First-principles data

ordered Cu3In0.5Ga0.5 (P-6m2), point defect Ga_Cu^0 (site 2 of 2), periodic cell with 24 atoms by r2SCAN+D4 → electronic density of states near the Fermi level (within about 0.4 eV) 0.284 states/eV per atom